Calculated properties

compound, space group, theory, result
Mn2Zn3O7, "Cmc2_1, no. 36", r2SCAN+U, magnetic moment on the manganese atom 2.67 μB
Zr2HfSb3, "Cmcm, no. 63", r²SCAN, magnetic moment on the hafnium atom 0.03 μB; magnetic moment on the zirconium atom 0.04 μB
VS2, C2/m, r2SCAN+rVV10, magnetic moment on the vanadium atom 1.03 μB
Cu3Pd2Eu, "P6/mmm, no. 191", r²SCAN, magnetic moment on the europium atom 6.67 μB; magnetic moment on the palladium atom -0.03 μB